DFT results

Compound & Symmetry & Case & Method & Result \\
\hline
Hf2Nb2VC5 & R-3m & neutral Hf vacancy, 40-atom cell & mBEEF & DOS near E_F (about ±0.4 eV) 0.300 states/eV per atom \\
Rh5GaS8 & F222, #22 & neutral interstitial H (H_i), 28-atom host supercell & HSEsol & DOS near E_F (about ±0.4 eV) 0.255 states/eV per atom \\
Hf5Zr2N7 & I4/mmm, #139 & C replacing N (C_N) (site 2 of 4), 7.14% C doping & DFT-PBEsol & DOS near E_F (about ±0.4 eV) 0.289 states/eV per atom \\
TaMoRh3Co3 & P-6m2, #187 & - & HSE12 & DOS near E_F (about ±0.4 eV) 0.275 states/eV per atom; spin polarisation near the Fermi level -13.75 %; maximum site-projected spin moment 2.033 μ_B \\
tetragonal Pt3Al & P4/mbm, #127 & Zr replacing Al (Zr_Al), substitution level 1/8 & r2SCAN+SOC & DOS near E_F (about ±0.4 eV) 0.535 states/eV per atom \\
Ru5CuAl6 & Immm, #71 & neutral interstitial O (O_i), 24-atom host supercell & vdW-DF-C09 & DOS near E_F (about ±0.4 eV) 0.458 states/eV per atom \\
MnFeAl2 & I-4m2 & - & DFT-PBEsol & DOS near E_F (about ±0.4 eV) 0.756 states/eV per atom; spin polarisation near the Fermi level -34.85 %; maximum site-projected spin moment 2.501 μ_B \\
Mg2Hf2Pt3 & R3m, #160 & Pb replacing Mg (Pb_Mg) (13-fold site), substitution level 1/8 & DFT-r2SCAN & DOS near E_F (about ±0.4 eV) 0.375 states/eV per atom \\
Sr2Pt4NiSi3 & P-4m2 & neutral Si vacancy (5-fold site), 30-atom cell & DFT-PBEsol & DOS near E_F (about ±0.4 eV) 0.643 states/eV per atom \\
SrFe2PAs & I4mm, #107 & neutral vacant Sr site (Va_Sr), 25-atom host supercell & DFT (LDA) & DOS near E_F (about ±0.4 eV) 0.792 states/eV per atom \\
W2Al5 & P4/mbm, #127 & - & DFT-PBEsol & DOS near E_F (about ±0.4 eV) 0.443 states/eV per atom; modulus of rigidity (Hill average) 84.06 GPa; E_Hill 212.8 GPa; elastic stiffness coefficient c11 261.4 GPa; elastic stiffness coefficient c12 102.2 GPa; elastic stiffness coefficient c13 58.94 GPa \\
Zr4AuSnC2 & P-6m2, #187 & neutral vacant Zr site (Va_Zr) (site 2 of 2), 32-atom host supercell & HISS & DOS near E_F (about ±0.4 eV) 0.386 states/eV per atom \\
HfNi2As2 & P-3m1 & Co substituting for Ni, 1 in 12 & DFT-HSE06 & DOS near E_F (about ±0.4 eV) 0.407 states/eV per atom \\
LuB2C & Pbam, #55 & - & DFT-HSE06 & DOS near E_F (about ±0.4 eV) 0.145 states/eV per atom \\
Ag10In3SnSb2 & Pm, #6 & neutral interstitial O (O_i), 32-atom host supercell & DFT-r2SCAN & DOS near E_F (about ±0.4 eV) 0.285 states/eV per atom \\
Hf6PtSn & Pm-3, #200 & - & HSE03 & DOS near E_F (about ±0.4 eV) 0.752 states/eV per atom \\
C15 NbCr2 & Fd-3m & - & r2SCAN+rVV10 & DOS near E_F (about ±0.4 eV) 1.023 states/eV per atom \\
Cr3Si-type Nb3Al & - & Rh replacing Al (Rh_Al), substitution level 1/8 & r2SCAN+SOC & DOS near E_F (about ±0.4 eV) 1.079 states/eV per atom \\
Ru3CoNi2Al6 & Amm2, #38 & Ag replacing Ru (Ag_Ru) (next to 8 Al, 2 Co, 1 Ni and 3 Ru), substitution level 1/6 & vdW-DF3-opt2 & DOS near E_F (about ±0.4 eV) 0.384 states/eV per atom \\
Nb3WV2C6 & Pm, #6 & neutral vacant C site (Va_C) (site 6 of 6), 24-atom host supercell & DFT-PBEsol & DOS near E_F (about ±0.4 eV) 0.473 states/eV per atom \\
Co3Ni2Cu2 & R3m, #160 & - & r2SCAN+rVV10 & DOS near E_F (about ±0.4 eV) 0.802 states/eV per atom; spin polarisation near the Fermi level -65.95 %; maximum site-projected spin moment 1.951 μ_B \\
Y5NiPb3 & P63/mcm, #193 & - & optB86b-vdW & DOS near E_F (about ±0.4 eV) 0.762 states/eV per atom \\
Y3Au7Ga4 & P-1, #2 & Hg replacing Ga (Hg_Ga) (5-fold site), substitution level 1/8 & SCAN+rVV10 & DOS near E_F (about ±0.4 eV) 0.435 states/eV per atom \\
Co2GaGe2 & P-3m1, #164 & neutral vacant Co site (Va_Co), 30-atom host supercell & DFT-PBEsol & DOS near E_F (about ±0.4 eV) 0.394 states/eV per atom \\
Nb3Rh & Pm-3n & - & optB86b-vdW & DOS near E_F (about ±0.4 eV) 0.939 states/eV per atom \\
Sr2Pd4Zn3Al & P-4m2, #115 & neutral vacant Zn site (Va_Zn) (4-fold site), 30-atom host supercell & DFT-PBEsol & DOS near E_F (about ±0.4 eV) 0.370 states/eV per atom \\
BaNi3Ge2 & P63/mmc, #194 & - & DFT-HSE06 & DOS near E_F (about ±0.4 eV) 0.452 states/eV per atom \\
NaInGe & F-43m, #216 & neutral vacant In site (Va_In), 24-atom host supercell & DFT-HSE06 & DOS near E_F (about ±0.4 eV) 0.221 states/eV per atom \\
Ti3Ta2NbRu6 & I4mm, #107 & neutral Ta antisite on the Ti site (Ta_Ti) (site 2 of 3), 24-atom host supercell & DFT-HSE06 & DOS near E_F (about ±0.4 eV) 0.792 states/eV per atom \\
Ti6Ir7Al16 & Fm-3m, #225 & - & LAK & DOS near E_F (about ±0.4 eV) 0.514 states/eV per atom \\
CoTe & P4/nmm, #129 & Au replacing Co (Au_Co), substitution level 1/16 & vdW-DF-cx & DOS near E_F (about ±0.4 eV) 1.001 states/eV per atom \\
Ir3PtAl4 & P4/mmm, #123 & - & vdW-DF2 & DOS near E_F (about ±0.4 eV) 0.203 states/eV per atom \\